compound; symmetry; case; method; remark; classical electron capture barrier at charge -1 from the configuration coordinate diagram [eV]; Marcus barrier for electron capture in charge state -1 [eV]
monoclinic hafnium oxide; P2_1/c; Ti-on-Hf substitution adjacent to interstitial H, total magnetic moment 0 μB for q = -1 and 1 μB for q = -2, metastable configuration at q = -1; HISS; "one charge is never the lowest (negative U); the pair isn't bound at some charges; such barriers missed their lab check, and real ones can be far lower"; 0.33; 0.37